DFT results

We ran r2SCAN on beta-Ag$_{3}$VO$_{4}$(110) and found that its specific surface energy is 0.46 J m-2.

We ran r²SCAN+U on LiLa$_{3}$MnO$_{7}$(001) in P2$_{1}$/m, monoclinic and found that its specific surface energy is 0.98 J m-2.

We ran r²SCAN+rVV10 on the (100) surface of CsNbN2 in I-42d (remark: may be polar) and found that its specific surface energy is 1.98 J m-2.

When the (203) surface of RbCuTe2 in P4/nmm is calculated with r²SCAN+rVV10, the specific surface energy is 0.38 J m-2.

We ran r²SCAN+rVV10 on Fe$_{5}$Ge(11-20) in P-3m1, trigonal and found that its specific surface energy is 2.34 J m-2.

When alpha-WB(112) is calculated with PBEsol, the specific surface energy is 2.71 J m-2.

We ran r2SCAN on K$_{3}$LiPtO$_{4}$(010) in C2/c, monoclinic and found that its specific surface energy is 0.35 J m-2.

We ran r2SCAN on Hf$_{2}$Zn(001) in I4/mmm, tetragonal and found that its specific surface energy is 1.77 J m-2.

When Pd$_{6}$CuSn$_{2}$(100) in P4$_{2}$/mnm, tetragonal is calculated with r2SCAN, the specific surface energy is 1.46 J m-2.

We ran vdW-DF-cx on TaTe$_{5}$(010) in Cmcm, orthorhombic and found that its specific surface energy is 0.18 J m-2.

We ran r²SCAN+rVV10 on the (013) surface of K2CrO4 in Pnma (no spin) and found that its specific surface energy is 0.43 J m-2.

When ThZn$_{12}$(112) in I4/mmm, tetragonal is calculated with r2SCAN, the specific surface energy is 1.11 J m-2.

We ran r²SCAN+rVV10 on Tl$_{2}$MnCl$_{4}$(10-2) in P2$_{1}$/m, monoclinic (remark: perhaps lowered by a distortion) and found that its specific surface energy is 0.22 J m-2.

When the (11-23) surface of Bi2AsTe in R-3m is calculated with r²SCAN+rVV10, the specific surface energy is 0.36 J m-2.

When the (221) surface of TiRh3 in Pm-3m is calculated with r2SCAN, the specific surface energy is 2.53 J m-2.

When the (110) surface of Sc4RhIn3 in Im-3m is calculated with r2SCAN, the specific surface energy is 1.05 J m-2.